organosilicate glass (SiCOH) with CH3/Si = 2/3 (Si$_{27}$C$_{18}$O$_{45}$H$_{54}$ model), reaction Si-CH3 + CH3OH → Si-OCH3 + CH4 of one molecule with one Si-CH3 bond, one representative site, d(Si–C) = 1.83 Å, attacked Si bound to 3 O + 1 C, leaving C to 3 H + 1 Si, ∠Si–C–X = 109°, 111°, 112°; r2SCAN+rVV10 (remark: barely checked against measurements; the glass is a bond-switching model; probably about 0.2 eV too low, to judge by coupled cluster on molecules); transition-state energy relative to the gas-phase molecule and pristine glass 1.71 eV; activation barrier ΔE‡ referenced to the molecule's most stable precursor state at the bond 2.16 eV
[Co(H$_2$O)$_6$]³⁺ + C$_3$H$_3$N$_2$⁻ ⇌ [Co(C$_3$H$_3$N$_2$)(H$_2$O)$_5$]²⁺ + H$_2$O in water, ligand, in any protonation state: imidazole; ωB97M-V/SMD//B3LYP-D4 with 12 explicit outer waters (remark: this method missed its lab check; the method's mean absolute error on like measurements is 1.8 log units; a ligand is largely a radical, so the oxidation state is only formal); log K for binding at 25 °C 19.6; standard Gibbs free energy of reaction at 25 °C -112.0 kJ mol⁻¹
AsH$_3$ on Si-CH$_3$-terminated α-cristobalite SiO$_2$(101) (4.9 Si-CH$_3$ per nm²), non-dissociative adsorption, θ = 0.61 nm⁻²; HSE06-D3//r2SCAN+rVV10 (remark: not checked against measurements); energy of adsorption, negative when adsorption is favorable -0.25 eV
AlF$_3$/Mo(321); detailed balance with unit sticking on r2SCAN+rVV10//rev-vdW-DF2 (remark: the same calculation in rev-vdW-DF2 missed its lab check on binding energies); common logarithm of the desorption rate coefficient k$_{des}$ in s⁻¹ at 200 °C -15.7; common logarithm of the desorption rate coefficient k$_{des}$ in s⁻¹ at 300 °C -10.2; common logarithm of the desorption rate coefficient k$_{des}$ in s⁻¹ at 400 °C -6.3
the gas-phase dissociative electron attachment e⁻ + As(SH)3 → As(SH)2 + SH⁻; CCSD(T)//ωB97X-D3(BJ) (remark: not checked against measurements); thermodynamic energy threshold E$_{thr}$ at 0 K 0.18 eV
gas-phase DEA pathway from MoF$_5$(SH) to the fragment anion SH⁻ and its neutral counterpart MoF$_5$; PBE0-D3(BJ)//ωB97X-D3(BJ) (remark: not checked against measurements); thermodynamic energy threshold E$_{thr}$ at 0 K -0.93 eV
amorphous In-Ga-Zn oxide (In:Ga:Zn = 1:1:2), O atom (bonded to 1 In, 1 Ga and 2 Zn at 1.82 to 2.24 Å), defect-free, quenched sample 4; r2SCAN (remark: such values missed their lab check; a learned potential made the glass); electric quadrupole coupling constant C_Q of the O-17 nucleus 3.35 MHz; electric field gradient asymmetry parameter 0.59
amorphous GaZnO_x (Ga/Zn = 1/2), O atom (bonded to 4 Zn; 3.01 Å from the defect) at an O vacancy (charge +2; the missing O was bonded to 4 Zn; nearest metals Zn at 2.1 Å, Zn at 2.4 Å, Zn at 2.5 Å, Zn at 2.9 Å and Ga at 3.0 Å); LAK on r2SCAN geometries (remark: such values missed their lab check; a learned potential made the glass; includes a lasting rearrangement of the glass); electric quadrupole coupling constant C_Q of the O-17 nucleus 2.83 MHz